At the SevenNet-0 (machine-learned potential) level, RbNbS3 (Cmc21) shows a formation energy of -1.06 eV per atom.
According to DFT-r2SCAN, trigonal HfPd₂P₂ (P-3m1, #164) has a formation energy of -0.82 eV per atom.
At the DFT-HSE06 level, monoclinic Ni₂Fe₂CoPd₂ (Pm, #6) (remark: doubtful: it includes the strain energy of another functional's geometry) shows a formation energy of -0.12 eV per atom.
At the DFT-PBEsol level, orthorhombic Mg₄In₃ (Immm, #71) shows a formation energy of -0.11 eV per atom.